DFT results

crystal	symmetry	case	functional	remark	result
monoclinic HfO2	P21/c	Sr on Hf's site next to interstitial H, charge 0, spin 1/2, about C1 symmetry, nucleus: O with 2 Hf at 2.03 to 2.10 Å, 1 O at 2.08 Å and 1 Sr at 2.36 Å, with the most spin	PBEsol on HSE06 geometries	this charge is never the stable one	¹⁷O A_iso -36.8 MHz; A_dip(¹⁷O) (A∥ = A_iso + 2A_dip) -75.9 MHz; ¹⁷O quadrupole coupling constant -7.17 MHz; local spin population from Voronoi analysis 0.480 electrons
alpha-Al2O3	R-3c, no. 167	Ga–La complex (Ga_{Al}–La_{Al}), charge +2, spin 1, about C1 symmetry, nucleus: O with 3 Al at 1.86 to 1.95 Å, 1 O at 2.11 Å and 1 La at 2.23 Å, 5.31 Å from the atom with the most spin	PBEsol on HSE06 geometries	-	¹⁷O A_iso -23.0 MHz; A_dip(¹⁷O) (A∥ = A_iso + 2A_dip) -24.0 MHz; ¹⁷O quadrupole coupling constant -3.62 MHz; local spin population from Voronoi analysis 0.294 electrons
monoclinic ZrO2	-	Os atom occupying a Zr lattice site (Os_{Zr}), charge +3, spin 1/2, about C1 symmetry, nucleus: O with 1 Os at 1.82 Å and 2 Zr at 2.30 to 2.32 Å, 1.82 Å from the atom with the most spin	PBEsol on HSE06 geometries	-	¹⁷O A_iso -0.25 MHz; A_dip(¹⁷O) (A∥ = A_iso + 2A_dip) -12.1 MHz; ¹⁷O quadrupole coupling constant 5.53 MHz; local spin population from Voronoi analysis 0.064 electrons
HfZrO4	Pc	Al on Hf's site next to Al on Zr's site, polar orthorhombic phase, Hf and Zr in alternate (001) planes, charge -1, spin 1/2, about C1 symmetry, nucleus: O with 2 Hf at 2.00 to 2.19 Å and 1 Zr at 2.14 Å, 2.69 Å from the atom with the most spin	HSE06	this charge is never the stable one	¹⁷O A_iso -9.87 MHz; A_dip(¹⁷O) (A∥ = A_iso + 2A_dip) -8.66 MHz; ¹⁷O quadrupole coupling constant 1.81 MHz; electric field gradient asymmetry parameter 0.65; local spin population from Voronoi analysis 0.048 electrons; s-orbital spin population in the atom's PAW sphere 0.002 electrons
hafnon (HfSiO4)	-	N–Si complex (N_{O}–Si_{Hf}), charge 0, spin 1/2, about Cs symmetry, nucleus: O with 2 Si at 1.66 to 1.80 Å and 1 Hf at 2.48 Å, 2.64 Å from the atom with the most spin, mean of 2 alike	DD-PBE0 on HSE06 geometries	-	¹⁷O A_iso -7.82 MHz; A_dip(¹⁷O) (A∥ = A_iso + 2A_dip) -3.27 MHz; ¹⁷O quadrupole coupling constant -5.92 MHz; local spin population from Voronoi analysis 0.017 electrons